compound; space group; method; result
BaSrNiF6; P3m1; rev-vdW-DF2+SOC; "largest spin moment on one atom 1.653 μB; largest orbital moment on one atom, in size 0.150 μB"
Al2MnWO8; Cmmm, #65; r2SCAN+rVV10; largest spin moment on one atom 2.582 μB